Computed values

- Co₂PtNi₈ in C2/m, (100)-oriented surface, 12.3 Å thin film: DFT-HSE06 (remark: doubtful: it includes the strain energy of another functional's geometry) γ_surf 1.59 J m-2